Q: What does HSE06 hybrid DFT give for an O vacancy with added S near the interface of HfO2/SiO2 on Si0.75Ge0.25(001) strained to Si (0.1 Å inside the amorphous SiO₂ layer, measured from interface 1 with the upper (001) face of Si₀.₇₅Ge₀.₂₅) (remark: one site in one model; the defect moves or rebonds away from this site)?
A: The spin-only total magnetic moment of the supercell, charge state +1 is 1 μB, the length of the shortest bond formed by the S atom, with Si, charge state +1 is 2.119 Å, the IAO partial charge on S (charge state +1) is -0.42 e and the largest Hirshfeld-projected spin on any one atom, an Si atom, charge state +1 is 0.55 μB.

Q: What does RPBE give for cubic As1 In1 [F-43m] (under (110)[1-10] shear, all other stress components relaxed)?
A: The Cauchy shear stress at 21% shear strain is 2.97 GPa, the Cauchy shear stress at 24.5% shear strain is 3.30 GPa, the Cauchy shear stress at 28% shear strain is 3.57 GPa, the Cauchy shear stress at 31.5% shear strain is 3.80 GPa, the Cauchy shear stress at 35% shear strain is 3.99 GPa and the Cauchy shear stress at 38.5% shear strain is 4.04 GPa.